DFT results

At the r2SCAN+rVV10 level, a 2D form of trigonal cobalt(II) fluorosulfate (space group #147) (2L) shows a conduction-band effective mass of 6.84 mₑ. At the r²SCAN level, the (10-10) surface of hexagonal Ga4In3Ge2 (space group #189) (film thickness 12.5 Å) shows an average DOS within approximately ±0.2 eV of the Fermi level of 0.392 states/eV per atom. At the GGA-PBEsol level, a substitutional chromium impurity at the silicon site (Cr_Si) in CaIrO3-type magnesium metasilicate (on 1 of 12 sublattice sites) shows a substitutional energy of 2.62 eV. At the r2SCAN+D3(BJ) level, a neutral sulfur-site vacancy (V_S) (site 6 of 6) in rhombohedral Hg3Cd4S6Se (space group #160) (42-atom supercell, elemental reference states) shows an E_f of 2.17 eV.